## InGa3SeS3 in P3m1, -2% uniaxial strain along [0001]
r²SCAN0 results
theoretical band gap: 2.8 eV

## Sn2TiSiO8 in Cmm2
rigid-ion Morse (force field) results
remark: without LO-TO splitting
highest zone-center phonon: 918 cm-1